Calculated properties

- V4Mo in R-3m, #166: DFT-HSE06 formation energy -0.07 eV/atom
- Ga3B2P5 in R3m: PET-OMat-S (machine-learned potential) (remark: without LO-TO splitting) highest zone-center phonon frequency 747 cm-1
- AgCu2PS4 in Pmn21, #31, uniaxially strained by +0.8% along [010]: GLLB-SC computed band gap 2.51 eV
- Rh2CuV in Fm-3m, #225: r2SCAN+SOC (remark: doubtful: the average over energy may be far from the value at the Fermi level itself, and can even change the other way) density of states within about 0.2 eV of the Fermi level 0.362 states/eV per atom